Simulation summary

According to LC-ωPBE-D3(BJ)/SMD//B3LYP-D4, the aqueous oxidation of the Si-Ge bond of SiH-Ge at a corner of a ten-atom cage cut from silicon and capped with H, as on a (111) face, with Si elsewhere (a cluster model of SiGe) by H2O2 (3 further explicit waters, etchant at 1 mol/L, multistep oxidation) (remark: this method missed its lab check) has a G(reactant complex) − G(separated reactants) at 25 °C of 27.9 kJ mol⁻¹, a Gibbs free energy change for forming the intermediate adduct from the separated reactants at 25 °C of 109.6 kJ mol⁻¹, a Gibbs free energy change from the free reactants to the second transition state (Ge–O bond forms as the Si–Ge and O–O bonds break and hydrogen is transferred) at 25 °C of 165.8 kJ mol⁻¹ and a ΔG of the product complex vs. separated reactants (25 °C) of -368.3 kJ mol⁻¹.
According to ωB97M-V/SMD//B3LYP-D4, the Si-O hydrolysis step in acidic wet etching of low-k OSG (modeled by the Si(CH₃)(OH)₂-OSiH₃ cluster) with aqueous H₃O⁺ (3 further explicit waters, etchant at 1 mol/L, associative path) (remark: this method missed its lab check; probably too high, as the hydronium must stay beside the bond) has a G(reactant complex) − G(separated reactants) at 25 °C of 31.3 kJ mol⁻¹, a Gibbs energy change at 25 °C on going from the separated reactants to transition state 1 (Si-O formation accompanied by 2 H transfers) of 87.1 kJ mol⁻¹, a Gibbs free energy change for forming the intermediate adduct from the separated reactants at 25 °C of 86.4 kJ mol⁻¹, a Gibbs free energy ΔG at 25 °C of the second transition state, in which the Si–O bond breaks and H is transferred, referenced to infinitely separated reactants of 87.7 kJ mol⁻¹ and a ΔG of the product complex vs. separated reactants (25 °C) of 45.2 kJ mol⁻¹.
At the ωB97M-V/SMD//B3LYP-D4 level, the aqueous cleavage of the Si-H bond of Si(SiH3)3-H (a cluster model of silicon) by HF with acetic acid (3 further explicit waters, etchant at 1 mol/L, its parts already together, direct path with no adduct) (remark: this method missed its lab check) shows a G(reactant complex) − G(separated reactants) at 25 °C of 24.2 kJ mol⁻¹, a ΔGTS relative to the free reactants at 25 °C (Si–F formed, Si–H broken, 5 H transferred) of 89.2 kJ mol⁻¹ and a ΔG of the product complex vs. separated reactants (25 °C) of -23.5 kJ mol⁻¹.
At the r2SCAN-D4/SMD//B3LYP-D4 level, the aqueous-phase reaction in which peroxyacetic acid oxidizes the Ge-Ge bond of the germanium model cluster GeH₂F-GeH₃ (3 further explicit waters, etchant at 1 mol/L, multistep oxidation) (remark: this method missed its lab check) shows a G(reactant complex) − G(separated reactants) at 25 °C of 23.1 kJ mol⁻¹, a Gibbs free energy change for forming the intermediate adduct from the separated reactants at 25 °C of 43.8 kJ mol⁻¹, a relative Gibbs energy of TS2 at 25 °C (forming Ge–O, breaking Ge–Ge and O–O, 2 H transfers, separated reactants = 0) of 70.2 kJ mol⁻¹ and a ΔG of the product complex vs. separated reactants (25 °C) of -343.3 kJ mol⁻¹.
According to PBE0-D3(BJ)/SMD//B3LYP-D4, Si-Sn bond breaking by HF(aq) in SiGeSn modeled as a Si(OH)₃-SnH₃ cluster (3 further explicit waters, etchant at 1 mol/L, associative path) (remark: this method missed its lab check) has a G(reactant complex) − G(separated reactants) at 25 °C of 15.4 kJ mol⁻¹, a G_rel of the Si–F bond-forming, H-transfer transition state TS1 (25 °C, zero at separated reactants) of 55.1 kJ mol⁻¹, a ΔG of the first intermediate (adduct) vs. separated reactants at 25 °C of 36.1 kJ mol⁻¹, a ΔG‡(TS2) with respect to the separated reactants for Si–Sn bond scission at 25 °C of 39.6 kJ mol⁻¹, a G(INT2) − G(separated reactants) at 25 °C (bond broken, new group on the center) of 1.3 kJ mol⁻¹ and a Gibbs free energy of TS3 (H transfer) relative to the separated reactants at 25 °C of 7.6 kJ mol⁻¹.
According to ωB97M-V/C-PCM//B3LYP-D4, the aqueous cleavage of the Si-O bond of Si(OH)3-OSi(OH)3 (a cluster model of SiO2) by HF with HCl (3 further explicit waters, etchant at 1 mol/L, its parts already together, associative path) (remark: this method missed its lab check) has a G(reactant complex) − G(separated reactants) at 25 °C of 15.1 kJ mol⁻¹, a G_rel of the Si–F bond-forming, H-transfer transition state TS1 (25 °C, zero at separated reactants) of 51.2 kJ mol⁻¹, a ΔG of the first intermediate (adduct) vs. separated reactants at 25 °C of 25.4 kJ mol⁻¹, a G(INT2, adduct) − G(separated reactants) at 25 °C of 15.4 kJ mol⁻¹, a free energy of the third transition state (Si-O bond breaking) with respect to the isolated reactants at 25 °C of 22.0 kJ mol⁻¹ and a ΔG of the product complex vs. separated reactants (25 °C) of 0.7 kJ mol⁻¹.
According to LC-ωPBE-D3(BJ)/SMD//B3LYP-D4, the aqueous cleavage of the Si-O bond of SiH(OSiH3)2-OSiH3 (a cluster model of hydrogen silsesquioxane) by F⁻ (3 further explicit waters, etchant at 1 mol/L, associative path) (remark: this method missed its lab check) has a G(reactant complex) − G(separated reactants) at 25 °C of 44.1 kJ mol⁻¹, a Gibbs free energy change for forming the intermediate adduct from the separated reactants at 25 °C of 38.4 kJ mol⁻¹, a ΔG‡(TS2) with respect to the separated reactants for Si–O bond scission at 25 °C of 77.4 kJ mol⁻¹ and a ΔG of the product complex vs. separated reactants (25 °C) of 45.3 kJ mol⁻¹.
According to PBE0-D3(BJ)/SMD//B3LYP-D4, the Si–O bond-breaking reaction of water with Si(OH)₃-OSi(OH)₃ (a cluster mimicking SiO₂) promoted by H₂PO₄⁻(aq) (3 further explicit waters, etchant at 1 mol/L, associative path) (remark: this method missed its lab check) has a G(reactant complex) − G(separated reactants) at 25 °C of -25.3 kJ mol⁻¹, a G_rel of the Si–O bond-forming, H-transfer transition state TS1 (25 °C, zero at separated reactants) of 46.6 kJ mol⁻¹, a Gibbs free energy change for forming the intermediate adduct from the separated reactants at 25 °C of 40.1 kJ mol⁻¹, a Gibbs free energy ΔG at 25 °C of the second transition state, in which the Si–O bond breaks and H is transferred, referenced to infinitely separated reactants of 46.0 kJ mol⁻¹ and a ΔG of the product complex vs. separated reactants (25 °C) of -8.2 kJ mol⁻¹.
According to r2SCAN-D4/SMD//B3LYP-D4, the aqueous cleavage of the Si-O bond of Si(OH)-O at a bridgehead of the cage Si(OSiH2O)3SiH (a cluster model of SiO2) by HF2⁻ (3 further explicit waters, etchant at 1 mol/L, associative path) (remark: this method missed its lab check) has a G(reactant complex) − G(separated reactants) at 25 °C of 10.1 kJ mol⁻¹, a G_rel of the 1st TS (forming Si–F bond, 25 °C, zero at separated reactants) of 39.3 kJ mol⁻¹, a Gibbs free energy change for forming the intermediate adduct from the separated reactants at 25 °C of 25.0 kJ mol⁻¹, a Gibbs free energy ΔG at 25 °C of the second transition state, in which the Si–O bond breaks and H is transferred, referenced to infinitely separated reactants of 30.8 kJ mol⁻¹ and a ΔG of the product complex vs. separated reactants (25 °C) of -1.5 kJ mol⁻¹.
At the r2SCAN-D4/SMD//B3LYP-D4 level, H₂PO₄⁻-mediated Al–O bond cleavage in the Al(OH)₂(H₂O)-OSi(OH)₃ cluster model of aluminum silicate in aqueous solution (3 further explicit waters, etchant at 1 mol/L, a path on which the metal first binds the new group) (remark: this method missed its lab check; includes the metal's uptake of water; the metal may hold too few waters; forms with a further bridge, which can be much lower, were left out) shows a G(reactant complex) − G(separated reactants) at 25 °C of -40.3 kJ mol⁻¹, a G_rel of the Al–O bond-forming, H-transfer transition state TS1 (25 °C, zero at separated reactants) of -13.9 kJ mol⁻¹, a ΔG of the first intermediate (bond unbroken, new non-aqua ligand on the metal) vs. separated reactants at 25 °C of -69.0 kJ mol⁻¹, a free energy of intermediate 2, with the bond unbroken and a new non-aqua ligand on the metal centre, relative to the isolated reactants at 25 °C of -33.8 kJ mol⁻¹, a free energy of the third transition state (Al-O bond breaking) with respect to the isolated reactants at 25 °C of -25.0 kJ mol⁻¹ and a ΔG of the product complex vs. separated reactants (25 °C) of -51.8 kJ mol⁻¹.
At the ωB97M-V/SMD//B3LYP-D4 level, the aqueous cleavage of the Si-N bond of Si(OH)3-N(SiH3)2 (a cluster model of silicon nitride) by HF with acetic acid (3 further explicit waters, etchant at 1 mol/L, its parts already together, associative path) (remark: this method missed its lab check) shows a G(reactant complex) − G(separated reactants) at 25 °C of 16.1 kJ mol⁻¹, a G_rel of the 1st TS (forming Si–F bond, 25 °C, zero at separated reactants) of 54.8 kJ mol⁻¹, a ΔG of the first intermediate (adduct) vs. separated reactants at 25 °C of 28.9 kJ mol⁻¹, a G_rel of the 2nd TS (2 H transfers, T = 25 °C, zero at isolated reactants) of 63.4 kJ mol⁻¹, a G(INT2, adduct) − G(separated reactants) at 25 °C of 10.9 kJ mol⁻¹ and a free energy of the third transition state (Si-N bond breaking) with respect to the isolated reactants at 25 °C of 18.0 kJ mol⁻¹.
According to PBE0-D3(BJ)/SMD//B3LYP-D4, the aqueous-phase H₂O₂ oxidation of the SiH₂(OH)-Si(SiH₃)₃ cluster model of Si at its Si-Si bond (3 further explicit waters, etchant at 1 mol/L, multistep oxidation) (remark: this method missed its lab check) has a G(reactant complex) − G(separated reactants) at 25 °C of 16.1 kJ mol⁻¹, a G_rel of the Si–O bond-forming, H-transfer transition state TS1 (25 °C, zero at separated reactants) of 69.3 kJ mol⁻¹, a G(INT2, adduct) − G(separated reactants) at 25 °C of 39.8 kJ mol⁻¹, a Gibbs energy of the third transition state relative to the separated reactants (Si-O forms, Si-Si breaks, O-O breaks and H transfer, 25 °C) of 69.3 kJ/mol and a ΔG of the product complex vs. separated reactants (25 °C) of -459.5 kJ mol⁻¹.
According to PBE0-D3(BJ)/SMD//B3LYP-D4, the aqueous cleavage of the Ge-O bond of GeCl2(OH)-OGeH3 (a cluster model of GeO2) by HCl (3 further explicit waters, etchant at 1 mol/L, its parts already together, associative path) (remark: this method missed its lab check) has a G(reactant complex) − G(separated reactants) at 25 °C of 9.2 kJ mol⁻¹, a G_rel of the 1st TS (forming Ge–Cl bond, 25 °C, zero at separated reactants) of 31.8 kJ mol⁻¹, a ΔG of the first intermediate (adduct) vs. separated reactants at 25 °C of 28.0 kJ mol⁻¹, a G(INT2, adduct) − G(separated reactants) at 25 °C of 30.5 kJ mol⁻¹, a free energy of the third transition state (Ge-O bond breaking) with respect to the isolated reactants at 25 °C of 44.6 kJ mol⁻¹ and a ΔG of the product complex vs. separated reactants (25 °C) of 23.0 kJ mol⁻¹.
At the LC-ωPBE-D3(BJ)/SMD//B3LYP-D4 level, the aqueous-phase germanium–silicon bond oxidation of Ge(OSiH₃)₂(SiH₃)-SiH₃ (a model cluster for SiGe covered by its native oxide) with peracetic acid as the oxidizer (3 further explicit waters, etchant at 1 mol/L, multistep oxidation) (remark: this method missed its lab check) shows a G(reactant complex) − G(separated reactants) at 25 °C of 19.2 kJ mol⁻¹, a Gibbs energy change at 25 °C on going from the separated reactants to transition state 1 (Ge-O formation accompanied by 3 H transfers) of 67.8 kJ mol⁻¹, a ΔG of the first intermediate (adduct) vs. separated reactants at 25 °C of 62.4 kJ mol⁻¹, a Gibbs energy of the second transition state relative to the separated reactants (Si-O forms and Ge-O breaks, 25 °C) of 83.9 kJ/mol, a Gibbs energy of the second intermediate relative to the separated reactants (with the bond whole, 25 °C) of 74.9 kJ/mol and a Gibbs energy of the third transition state relative to the separated reactants (Ge-O forms, Ge-Si breaks, O-O breaks and H transfer, 25 °C) of 97.1 kJ/mol.
According to ωB97M-V/C-PCM//B3LYP-D4, Si-O bond breaking by HF(aq) in SiO₂ modeled as a Si(OH)₂F-OSi(OH)₃ cluster (3 further explicit waters, etchant at 1 mol/L, associative path) (remark: this method missed its lab check) has a G(reactant complex) − G(separated reactants) at 25 °C of 18.0 kJ mol⁻¹, a G_rel of the 1st TS (forming Si–F bond, 25 °C, zero at separated reactants) of 40.2 kJ mol⁻¹, a ΔG of the first intermediate (adduct) vs. separated reactants at 25 °C of 25.2 kJ mol⁻¹, a Gibbs free energy change from the isolated reactants to the second transition state (hydrogen transfer) at 25 °C of 38.9 kJ mol⁻¹, a G(INT2, adduct) − G(separated reactants) at 25 °C of 30.8 kJ mol⁻¹ and a free energy of the third transition state (Si-O bond breaking) with respect to the isolated reactants at 25 °C of 33.2 kJ mol⁻¹.
According to ωB97M-V/C-PCM//B3LYP-D4, Ge-Si bond breaking by HF(aq) in SiGe modeled as a Ge(SiH₃)₂F-SiH₃ cluster (3 further explicit waters, etchant at 1 mol/L, associative path) (remark: this method missed its lab check) has a G(reactant complex) − G(separated reactants) at 25 °C of 28.9 kJ mol⁻¹, a Gibbs free energy change for forming the intermediate adduct from the separated reactants at 25 °C of 53.6 kJ mol⁻¹, a Gibbs free energy ΔG at 25 °C of the second transition state, in which the Ge–Si bond breaks and H is transferred, referenced to infinitely separated reactants of 166.2 kJ mol⁻¹ and a ΔG of the product complex vs. separated reactants (25 °C) of 1.4 kJ mol⁻¹.
According to LC-ωPBE-D3(BJ)/SMD//B3LYP-D4, the H₃PO₄-aided reaction of SiH(OH)₂-NHSiH₃ (SiN cluster model) with liquid water to break the Si-N bond (3 further explicit waters, etchant at 1 mol/L, associative path) (remark: this method missed its lab check) has a G(reactant complex) − G(separated reactants) at 25 °C of 13.9 kJ mol⁻¹, a G_rel of the 1st TS (forming Si–O bond, 25 °C, zero at separated reactants) of 45.2 kJ mol⁻¹, a ΔG of the first intermediate (adduct) vs. separated reactants at 25 °C of 22.8 kJ mol⁻¹, a G(INT2, adduct) − G(separated reactants) at 25 °C of 11.6 kJ mol⁻¹, a free energy of the third transition state (Si-N bond breaking) with respect to the isolated reactants at 25 °C of 17.5 kJ mol⁻¹ and a ΔG of the product complex vs. separated reactants (25 °C) of -33.9 kJ mol⁻¹.
At the r2SCAN-D4/SMD//B3LYP-D4 level, aqueous Si–N bond cleavage by HF₂⁻ at a Si(NH₂)-NH corner site of the Si₄(NH)₆ cage model of silicon nitride (other corners H-terminated) (3 further explicit waters, etchant at 1 mol/L, associative path) (remark: this method missed its lab check) shows a G(reactant complex) − G(separated reactants) at 25 °C of 13.4 kJ mol⁻¹, a G_rel of the 1st TS (forming Si–F bond, 25 °C, zero at separated reactants) of 32.8 kJ mol⁻¹, a ΔG of the first intermediate (adduct) vs. separated reactants at 25 °C of -23.4 kJ mol⁻¹, a G(INT2, adduct) − G(separated reactants) at 25 °C of -22.9 kJ mol⁻¹ and a ΔG of the product complex vs. separated reactants (25 °C) of -95.4 kJ mol⁻¹.
According to ωB97M-V/SMD//B3LYP-D4, Zn–O cleavage by HF(aq) in Zn(OH)(H₂O)₂–OSn(OH)₃ (In, Ga, Zn or Sn oxide model cluster, e.g. for IGZO or ITO) (3 further explicit waters, etchant at 1 mol/L, a path on which the metal first binds the new group) (remark: this method missed its lab check; includes the metal's uptake of water; the metal may hold too few waters; forms with a further bridge, which can be much lower, were left out) has a G(reactant complex) − G(separated reactants) at 25 °C of -91.7 kJ mol⁻¹, a G_rel of the 1st TS (forming Zn–F bond, 25 °C, zero at separated reactants) of -77.4 kJ mol⁻¹, a G(intermediate) − G(separated reactants) at 25 °C (bond intact, new non-aqua ligand on the metal) of -106.6 kJ mol⁻¹, a ΔG‡(TS2) with respect to the separated reactants for Zn–O bond scission at 25 °C of -64.0 kJ mol⁻¹ and a ΔG of the product complex vs. separated reactants (25 °C) of -82.1 kJ mol⁻¹.
According to r2SCAN-D4/SMD//B3LYP-D4, hydrolysis of SiH₂(GeH₃)–GeH₃ (a cluster mimicking SiGe) at the Si–Ge bond promoted by H₃PO₄(aq) (3 further explicit waters, etchant at 1 mol/L, direct path with no adduct) (remark: this method missed its lab check) has a G(reactant complex) − G(separated reactants) at 25 °C of 27.6 kJ mol⁻¹, a G(TS1) − G(separated reactants) for Si-O formation and Si-Ge cleavage at 25 °C of 131.1 kJ mol⁻¹, a G_rel of the 2nd TS (3 H transfers, T = 25 °C, zero at isolated reactants) of 122.6 kJ mol⁻¹ and a ΔG of the product complex vs. separated reactants (25 °C) of -15.2 kJ mol⁻¹.
According to ωB97M-V/C-PCM//B3LYP-D4, the aqueous reaction of H₂SO₄ with Si(NH₂)₂F–NHSiH₃ (a molecular model of silicon nitride) to cleave the Si–N linkage (3 further explicit waters, etchant at 1 mol/L, its parts already together, associative path) (remark: this method missed its lab check) has a G(reactant complex) − G(separated reactants) at 25 °C of -24.7 kJ mol⁻¹, a G_rel of the 1st TS (forming Si–O bond, 25 °C, zero at separated reactants) of -13.7 kJ mol⁻¹, a ΔG of the first intermediate (adduct) vs. separated reactants at 25 °C of -34.3 kJ mol⁻¹, a G(INT2, adduct) − G(separated reactants) at 25 °C of -40.3 kJ mol⁻¹, a G(INT3, adduct) − G(separated reactants) at 25 °C of -86.6 kJ mol⁻¹ and a G_rel (TS4, Si-O formation, 25 °C, zero at separated reactants) of -60.8 kJ mol⁻¹.
At the r2SCAN-D4/SMD//B3LYP-D4 level, the aqueous cleavage of the Si-O bond of Si(CH=CH2)(OH)2-OSiH3 (a cluster model of a low-k film or a silane's monolayer) by F⁻ (3 further explicit waters, etchant at 1 mol/L, associative path) (remark: this method missed its lab check) shows a G(reactant complex) − G(separated reactants) at 25 °C of 7.1 kJ mol⁻¹, a G_rel of the 1st TS (forming Si–F bond, 25 °C, zero at separated reactants) of 34.5 kJ mol⁻¹, a Gibbs free energy change for forming the intermediate adduct from the separated reactants at 25 °C of 31.2 kJ mol⁻¹, a ΔG‡(TS2) with respect to the separated reactants for Si–O bond scission at 25 °C of 50.4 kJ mol⁻¹ and a ΔG of the product complex vs. separated reactants (25 °C) of 14.1 kJ mol⁻¹.
According to LC-ωPBE-D3(BJ)/SMD//B3LYP-D4, Si–H cleavage of Si(OH)₂F-H by F⁻ (in water) (3 further explicit waters, etchant at 1 mol/L, associative path) (remark: this method missed its lab check) has a G(reactant complex) − G(separated reactants) at 25 °C of 14.7 kJ mol⁻¹, a G_rel of the 1st TS (forming Si–F bond, 25 °C, zero at separated reactants) of 24.2 kJ mol⁻¹, a ΔG of the first intermediate (adduct) vs. separated reactants at 25 °C of 8.0 kJ mol⁻¹, a ΔG‡(TS2) with respect to the separated reactants for Si–H bond scission at 25 °C of 84.9 kJ mol⁻¹, a G(INT2) − G(separated reactants) at 25 °C (bond broken, new group on the center) of 70.3 kJ mol⁻¹ and a Gibbs free energy of TS3 (2 H transfers) relative to the separated reactants at 25 °C of 70.9 kJ mol⁻¹.
According to r2SCAN-D4/SMD//B3LYP-D4, oxidation by aqueous HO₂⁻ of the Ge–Ge bond in germanium modeled as a GeH(GeH₃)F–GeH₃ cluster (3 further explicit waters, etchant at 1 mol/L, multistep oxidation) (remark: this method missed its lab check) has a G(reactant complex) − G(separated reactants) at 25 °C of 20.1 kJ mol⁻¹, a Gibbs free energy change for forming the intermediate adduct from the separated reactants at 25 °C of -12.3 kJ mol⁻¹, a ΔG(TS2) vs. separated reactants (Ge–O forming, Ge–Ge and O–O breaking, 25 °C) of 26.6 kJ mol⁻¹ and a ΔG of the product complex vs. separated reactants (25 °C) of -369.2 kJ mol⁻¹.